First-principles data

At the r2SCAN, against HSE06's band edges level, the Cl_i defect in ordered Ga0.5Al1.5O3 [Pna21] shows a donor level below the CBM of 2.87 eV, an acceptor energy level E_A measured from the top of the valence band of 3.03 eV and a depth of the defect's deepest level from the nearer band edge of 2.87 eV.